crystal; space group; functional; remark; formation energy referenced to the Imma phases of WSnS4 and WHfS4 [meV atom⁻¹]
monoclinic W2HfSnS8; C2/m; RPBE; doubtful: it includes the strain energy of another functional's geometry; -10.57